DFT results

| Compound | Space group | Case | Method | Remark | Result |
|---|---|---|---|---|---|
| monoclinic HfO2 | P2_1/c | N-Si pair (N_i–Si_Hf), charge +1, C1 symmetry, local vibrational mode: the 2nd highest of 4, mainly a stretch of O-Si | RPBE at r2SCAN's lattice | its lab check passed, but had no case like this | harmonic wavenumber 956 cm⁻¹ |
| hafnon (HfSiO4) | - | H-vacancy pair (H_i–V_Hf), charge -3, C1 symmetry, local vibrational mode: the only one, mainly a stretch of O-H | PBEsol at r2SCAN's lattice | - | harmonic wavenumber 3337 cm⁻¹ |
| amorphous SiO2 with a surface OH density of 4.1 nm⁻² | - | band of the torsion of OH bonded to Si (one mode per cell) at the reacting site before the step O-H* + O-Hf(NEtMe)3* → (O)2Hf(NEtMe)2* + HNEtMe (earlier: Hf(NEtMe)4 binds at O-H and loses NEtMe as HNEtMe), cell covering 1.5 square nanometres | rev-vdW-DF2 | such values missed their lab check in r2SCAN+rVV10; one small patch, and a learned potential made the glass | harmonic wavenumber 826 cm⁻¹ |
| β-Si3N4 | P6_3/m | C-C pair (C_Si–C_N), charge 0, Cs symmetry, local vibrational mode: the highest of 3, in a phonon gap | PBEsol at r2SCAN's lattice | its lab check passed, but had no case like this; may lie within the host's longitudinal optical band | harmonic wavenumber 796 cm⁻¹ |
| bixbyite In2O3 | Ia-3 | O-H pair (O_i–H_i), charge +1, C1 symmetry, local vibrational mode: the 3rd highest of 4, a bend or wag of H across its bond to O | r2SCAN meta-GGA | - | harmonic wavenumber 1016 cm⁻¹; harmonic vibrational frequency (80-site supercell, single k-point) 1011 cm⁻¹; harmonic wavenumber with deuterium substituted for the hydrogen atom of the defect 741 cm⁻¹ |
| gaseous TeF3 | - | name: tellurium trifluoride | ωB97X-D3(BJ) | - | ω_1 (harmonic, 6 modes in ascending order) 22 cm⁻¹; ω_2 (harmonic, 6 modes in ascending order) 200 cm⁻¹; ω_3 (harmonic, 6 modes in ascending order) 313 cm⁻¹; ω_4 (harmonic, 6 modes in ascending order) 574 cm⁻¹; ω_5 (harmonic, 6 modes in ascending order) 587 cm⁻¹; ω_6 (harmonic, 6 modes in ascending order) 693 cm⁻¹ |
| clean AlAs(110) | - | gain peak (mostly the antisymmetric deformation of CH3 bonded to C) in the infrared difference spectrum (after less before, reacting groups only, field normal to the surface, 20 cm-1 line width) of the step AsH2C(CH3)3(g) → AsHC(CH3)3* + H* (at two bonded surface atoms (bare Al and bare As)), cell covering 1.4 square nanometres | r2SCAN+rVV10 | the product may have lower forms | harmonic wavenumber 1487 cm⁻¹ |
| alpha-Al2O3 | - | H-Cl pair (H_i–Cl_O), charge 0, C1 symmetry, local vibrational mode: the highest of 3, an asymmetric Al-H-Al stretch | r2SCAN meta-GGA | rough, as the stretch pulls hard on its neighbours | harmonic wavenumber 2540 cm⁻¹; harmonic vibrational frequency (80-site supercell, single k-point) 2506 cm⁻¹; harmonic wavenumber with deuterium substituted for the hydrogen atom of the defect 1812 cm⁻¹ |
| Si-I | - | H-S pair (H_i–S_Si), charge +1, C3v symmetry, local vibrational mode: the 2nd highest of 2, a bend or wag of H across its bond to Si, 2-fold degenerate | r2SCAN meta-GGA | - | harmonic wavenumber 793 cm⁻¹; harmonic vibrational frequency (64-site supercell, single k-point) 796 cm⁻¹; harmonic wavenumber with deuterium substituted for the hydrogen atom of the defect 568 cm⁻¹ |
| clean Si0.75Ge0.25(001)-2×1 | - | band of the bend of SiH bonded to two Cl and Si (the lower in wavenumber of 2 such; one mode per cell) at the reacting site after the step SiH2Cl2(g) → SiHCl2* + H* (at the two atoms of one dimer (bare Si and bare Si)), cell covering 2.4 square nanometres | DFT (PBEsol) | the product may have lower forms | harmonic wavenumber 703 cm⁻¹ |
| 4H-SiC | P6_3mc | H-Cl pair (H_i–Cl_C), 4H polytype, charge +1, C1 symmetry, local vibrational mode: the highest of 3, mainly a stretch of Si-H | PBEsol at r2SCAN's lattice | - | harmonic wavenumber 2186 cm⁻¹ |
| gaseous IrOF | - | name: fluorooxoiridium | ωB97X-D3(BJ) | - | ω_1 (harmonic, 4 modes in ascending order) 94 cm⁻¹; ω_2 (harmonic, 4 modes in ascending order) 98 cm⁻¹; ω_3 (harmonic, 4 modes in ascending order) 742 cm⁻¹; ω_4 (harmonic, 4 modes in ascending order) 1155 cm⁻¹ |
| AlN(10-10), with one F on each top Al and one H on each top N | - | band of the antisymmetric Al-N stretch of NH bonded to three Al (mixed with the skeletal bend at NH bonded to three Al; skeletal bend at Al bonded to F and three N; 7 modes per cell), cell covering 0.9 square nanometres | DFT (PBEsol) | - | intensity-weighted band center in the harmonic approximation 638 cm⁻¹ |
| wurtzite ZnO | - | H-H pair (H_i–H_i), charge 0, C3v symmetry, local vibrational mode: the highest of 3, mainly a stretch of H-H | RPBE at r2SCAN's lattice | - | harmonic wavenumber 4194 cm⁻¹ |
| C | Fd-3m | interstitial O, charge 0, C2 symmetry, local vibrational mode: the 2nd highest of 2 found about its light atoms, mostly of atoms other than the defect's O | HSE06 at r2SCAN's lattice | - | harmonic wavenumber 1493 cm⁻¹ |